otherwise H-covered Ge(001) with a (2×1) reconstruction, reaction GeH3C4H9(g) → GeH2C4H9* + H* (dissociative adsorption) at the two atoms of one dimer (bare Ge and bare Ge), in-plane supercell area 2.56 nm² | r2SCAN+rVV10 | d(Ge–Ge) at the TS (bond formed) 3.00 Å | transition-state interatomic distance of the H–Ge bond made in the reaction 1.68 Å | transition-state interatomic distance of the Ge–H bond broken in the reaction 1.81 Å | νi(TS), lower bound 145 cm-1